## Co₂O₅P [I4₁/amd, tetragonal], neutral vacancy on the O sublattice
DFT-r2SCAN results
net moment change per monovacancy (ΔM_vac): 0.03 Bohr magnetons

## Mg₇Ag₁₆TlO₃₂ [I4̄, tetragonal]
DFT-r2SCAN results
E_form: -0.80 eV atom⁻¹

## Bi₂RhLa [P4/nmm, tetragonal]
r²SCAN+rVV10 results
mean atomic volume: 26.5 Å3/atom

## MnP-type tungsten monophosphide
DFT-r2SCAN results
bulk elastic modulus: 230 GPa

## Y₂BaS₄ [Pnma, orthorhombic]
r²SCAN+rVV10 results
modulus of rigidity (G): 35 GPa
Young's modulus: 90 GPa

## AuMn [P4/mmm, tetragonal]
DFT-r2SCAN results
magnetization M: 0.00 Bohr magnetons per atom

## Pb6O(BO3)3Br [Pbcm]
DFT-HSE06 results
calculated smallest direct band-gap energy Eg,dir: 3.89 eV

## Sc3Cu2Ga [P-3m1], (01-11) surface
r²SCAN+rVV10 results
surface formation energy: 1.64 J/m^2

## Nb₃ZrC₄ (011̄8) surface [R3̄m, rhombohedral]
RPBE results
remark: on (01−18), O next to Zr, H to C and Zr
DFT-RPBE H₂O dissociation barrier starting from the gas-phase molecule: 0.00 eV
activation barrier Ea for H₂O(ads) dissociation calculated with the RPBE functional: 0.37 eV
H₂O dissociation TS energy (RPBE): 0.00 eV

## Ca2Pt7GaP3 [I-4m2], (116) surface
RPBE results
remark: on (116), next to Ca, P and Pt
RPBE energy of O₂ fragments coadsorbed on neighboring sites: -4.57 eV

## Ir₂ThO₆ (0001) surface [P3̄1m, trigonal]
DFT-r2SCAN results
remark: perhaps lowered by a distortion
surface formation energy: 1.15 J/m^2

## Al32Sb16AsP15 [I-4]
HSEsol results
calculated fundamental gap including spin–orbit effects: 1.60 eV
crystallographic density Dx: 3.60 g cm⁻³
energy relative to the most stable decomposition products: 34 meV per atom

## SnGe7Te8 [R3m]
DFT-HSE06 results
valence band complexity factor Nv*K* from HSE06: 2.2
mh* in the lightest direction (HSE06): 0.18 m_e
mh* in the heaviest direction (HSE06): 0.20 m_e
min[E_VB1(k) − E_VB2(k)] for the top two valence bands near the VBM (HSE06): 0.20 eV
assured valence-band Fermi surface complexity factor Nv*K* from HSE06: 0.9
assured m*_DOS,h (HSE06): 0.15 m_e

## orthorhombic BaF2 [Pnma]
r²SCAN+rVV10 results
modulus of rigidity (G): 23 GPa
Young's modulus: 62 GPa
measured: BaF2 (Fm-3m): shear modulus = 25.2 GPa (295 K, Hill average of single-crystal elastic constants); BaF2 (phase not stated): Young's modulus = 68.3 GPa (195 K, Hill average of single-crystal elastic constants)

## Pd5Ge [C2/m], (001) surface
RPBE results
surface formation energy: 1.09 J/m^2

## columbite-type magnesium metavanadate [Pbcn, orthorhombic]
the study of doping limits (r²SCAN, against HSE06's band edges) results
n-type dopability limit below the conduction-band minimum (CBM): 0.53 eV
VBM-referenced Fermi energy at the hole-doping limit: 1.86 eV